Calculated properties

TASK run on regular Si-Si bond with added H and Cl near the interface of SiO2 on Si(001) (model 2), 1.9 Å from interface 1 on the Si side (remark: one site in one model; one charge is only metastable; the same calculation in HSE06 missed its lab check) finished: E(+2/+1) − EV, with EV of Si = -0.56 eV, E(+2/0) − EV, with EV of Si = -1.22 eV, E(+1/0) − EV, with EV of Si = -1.89 eV